MACE-MPA-0 (machine-learned potential) predicts that MgBeZn2S4 (space group I-42m, No. 121) has a softest optical mode frequency at q = 0 (negative if unstable) of 102.5 1/cm.
SevenNet-0 (machine-learned potential) predicts that BaCu2GaS4 (space group I-42m, No. 121) has a softest optical mode frequency at q = 0 (negative if unstable) of 53.04 1/cm.